{"compound": "amorphous zinc germanium oxide (Zn0.78Ge0.22O1.22)", "method": "DFT-r2SCAN", "remark": "a learned potential made the glass", "total dielectric constant (electronic + ionic)": 11.7}
{"compound": "amorphous titanium niobium oxide (Nb/(Ti+Nb) = 0.36)", "method": "DFT-r2SCAN", "remark": "a learned potential made the glass", "total dielectric constant (electronic + ionic)": 30.4}
{"compound": "amorphous hafnium aluminum scandium oxide (Al/(Hf+Al+Sc) = 0.18, Sc/(Hf+Al+Sc) = 0.12)", "method": "DFT-r2SCAN", "remark": "a learned potential made the glass", "total dielectric constant (electronic + ionic)": 17.8}
{"compound": "amorphous Zr53La26Ta11Hf10 oxide", "method": "DFT-r2SCAN", "remark": "a learned potential made the glass", "total dielectric constant (electronic + ionic)": 22.0}